At the r2SCAN+rVV10//rev-vdW-DF2 level, the sublimation 1/2 Ga2(C4H7O3)2(Me)4(s) → GaC6H13O3(g) (C4H7O3 has SMILES COC(=O)C(C)[O-]) (molecular crystal, space group P21, 2 formula units per primitive cell) (remark: the same calculation in rev-vdW-DF2 missed its lab check on differences between like compounds) shows an electronic sublimation energy (no vibrational corrections) of 126.3 kJ/mol and a solid-to-gas enthalpy change at 298 K of 120.2 kJ/mol.
According to r2SCAN+rVV10//rev-vdW-DF2, solid Fe(C11H19Si)2 (C11H19Si has SMILES CC(C)(C)[Si](C)(C)[c-]1cccc1) (molecular crystal, space group Pbcn, 4 formula units per primitive cell) (remark: the same calculation in rev-vdW-DF2 missed its lab check on differences between like compounds) has an electronic sublimation energy (no vibrational corrections) of 143.2 kJ/mol and a sublimation enthalpy at 298 K, estimated as the static lattice energy magnitude minus 2RT of 138.3 kJ/mol.
According to rev-vdW-DF2, the sublimation 1/4 Zn4(C7H14NO2)4(Me)4(s) → ZnC8H17NO2(g) (C7H14NO2 has SMILES CC(C)N(C(=O)[O-])C(C)C) (molecular crystal, space group P41, 4 formula units per primitive cell) (remark: this method missed its lab check on differences between like compounds; this functional's sublimation energies depend on the pseudopotentials) has an electronic sublimation energy (no vibrational corrections) of 127.2 kJ/mol and a sublimation enthalpy at 298 K, estimated as the static lattice energy magnitude minus 2RT of 122.3 kJ/mol.
According to r2SCAN+rVV10//rev-vdW-DF2, solid Gd(C13H28N3)3 (C13H28N3 has SMILES CC(C)N=C([N-]C(C)C)N(C(C)C)C(C)C) (molecular solid, P21/c, 4 f.u. per primitive cell, assumed isostructural with the cerium analogue) (remark: the same calculation in rev-vdW-DF2 missed its lab check on differences between like compounds) has an electronic sublimation energy (no vibrational corrections) of 182.9 kJ/mol and a sublimation enthalpy at 298 K, estimated as the static lattice energy magnitude minus 2RT of 178.0 kJ/mol.
According to r2SCAN+rVV10//rev-vdW-DF2, solid Zr(C6H6NO)2(OtBu)2 (C6H6NO has SMILES [O-]Cc1ccccn1) (molecular crystal, space group P21/c, 8 formula units per primitive cell, hypothetical packing copied from the Ti analogue) (remark: the same calculation in rev-vdW-DF2 missed its lab check on differences between like compounds) has an electronic sublimation energy (no vibrational corrections) of 162.0 kJ/mol and a sublimation enthalpy at 298 K, estimated as the static lattice energy magnitude minus 2RT of 157.1 kJ/mol.
At the r2SCAN+rVV10//rev-vdW-DF2 level, solid Ti(iPr-amd)(C5Me5)(Et) (molecular crystal, space group P21/c, 8 formula units per primitive cell) (remark: the same calculation in rev-vdW-DF2 missed its lab check on differences between like compounds) shows an electronic sublimation energy (no vibrational corrections) of 128.5 kJ/mol and a sublimation enthalpy at 298 K, estimated as the static lattice energy magnitude minus 2RT of 123.5 kJ/mol.
At the PBE0-D4//rev-vdW-DF2 level, the sublimation Ga2(CH2SiMe3)4(OiPr)2(s) → Ga2(CH2SiMe3)4(OiPr)2(g) (CH2SiMe3 has SMILES C[Si](C)(C)[CH2-]) (molecular crystal, space group P-1, 2 formula units per primitive cell, hypothetical packing copied from the In analogue) (remark: the same calculation in rev-vdW-DF2 missed its lab check on differences between like compounds) shows an electronic sublimation energy (no vibrational corrections) of 141.0 kJ/mol, a sublimation enthalpy at 298 K, estimated as the static lattice energy magnitude minus 2RT of 136.0 kJ/mol and a van der Waals (D4) contribution to the static-lattice sublimation energy of 167.0 kJ/mol.
At the r2SCAN-D4//rev-vdW-DF2 level, solid Fe(C6H12NS2)3 (C6H12NS2 has SMILES CCN(C(=S)[S-])C(C)C) (crystalline molecular solid, P21/c symmetry, primitive-cell Z = 4) (remark: the same calculation in rev-vdW-DF2 missed its lab check on differences between like compounds) shows an electronic sublimation energy (no vibrational corrections) of 188.4 kJ/mol, a sublimation enthalpy at 298 K, estimated as the static lattice energy magnitude minus 2RT of 183.4 kJ/mol and a van der Waals (D4) contribution to the static-lattice sublimation energy of 117.6 kJ/mol.
At the rev-vdW-DF2 level, solid Hf(hmds)2(NMe2)Cl (molecular crystal, space group P21/c, 8 formula units per primitive cell, hypothetical packing copied from the Zr analogue) (remark: this method missed its lab check on differences between like compounds; this functional's sublimation energies depend on the pseudopotentials) shows an electronic sublimation energy (no vibrational corrections) of 132.8 kJ/mol, a sublimation enthalpy at 298 K, estimated as the static lattice energy magnitude minus 2RT of 127.8 kJ/mol, an energy required to separate the crystal into isolated molecules frozen at their crystal geometry of 138.0 kJ/mol and a ΔE_relax (isolated molecule, crystal geometry → optimized geometry) of -5.2 kJ/mol.
According to rev-vdW-DF2, the sublimation Pb2(hmds)2(OiPr)2(s) → Pb2(hmds)2(OiPr)2(g) (P1̄ molecular crystal with 1 formula unit in the primitive unit cell) (remark: this method missed its lab check on differences between like compounds; this functional's sublimation energies depend on the pseudopotentials) has an electronic sublimation energy (no vibrational corrections) of 149.7 kJ/mol, a solid-to-gas enthalpy change at 298 K of 147.4 kJ/mol, an energy required to separate the crystal into isolated molecules frozen at their crystal geometry of 158.4 kJ/mol and a ΔE_relax (isolated molecule, crystal geometry → optimized geometry) of -8.7 kJ/mol.